| Compound | Symmetry | Case | Theory | Remark | Direct nonradiative multiphonon electron capture cross section at T = 300 K, initial charge state +3 [cm²] |
|---|---|---|---|---|---|
| monoclinic HfO₂ | #14 | P substituting for O (P_{O}), 4-fold Hf-coordinated O site, mean distance 2.20 Å, total magnetic moment 0 μB for q = +3 and 1 μB for q = +2, metastable configuration for q = +2 | r²SCAN + one-dimensional multiphonon theory with HSE06 coupling | it has rearranged away from the named sites; one charge is never the lowest (negative U); from an extrapolated curve; near or past the s-wave limit, so it only shows fast capture; such values missed their lab check badly, and real capture can be far faster | 3.9e-13 |